DFT results

| Compound | Symmetry | Case | Theory | Remark | Result |
|---|---|---|---|---|---|
| chalcopyrite-type CuPN2 | - | uniaxially strained by -3.6% along [001], zero transverse strain | rMGGAC | - | calculated band gap 1.9 eV |
| hafnium zirconium nitride (Hf2ZrN) | No. 65 | - | optB88-vdW | - | mean density of states in a window of roughly ±0.2 eV centred on EF 0.460 states/eV per atom; ⟨vF⟩ 3.842 10⁵ m/s |
| CdHg3Se4 | P-43m | - | HSE06 | doubtful: it includes the strain energy of another functional's geometry | formation energy referenced to the F-43m phases of CdSe and HgSe 7.885 meV atom⁻¹ |
| ordered PbSnSeTe0.5S0.5 | No. 8 | uniaxial strain ∥ [010]: +1.6% | PET-OMAD-S (machine-learned potential) | - | volume per atom 28 Å^3/atom |
| TiRh2Cu intermetallic | No. 123 | - | PBEsol | - | Debye temperature from elastic constants 439.8 K |
| Sr2MnO3 | Immm | on the lattice of Sr2CuO3 | optPBE-vdW | - | mean density of states in a window of roughly ±0.2 eV centred on EF 0.156 states/eV per atom; near-EF spin polarization -20.18 %; highest spin magnetic moment among all atomic sites 3.269 μ_B |
| BaEu4Ca | P4/mmm | - | PBEsol | - | min. optical phonon freq. at Γ (imag. as negative) 30.41 cm^-1 |
| Pt1 S4 Se2 Zr2 | No. 156 | - | optB88-vdW | - | direction-averaged hole mass mh (harmonic mean) 1.426 m₀ |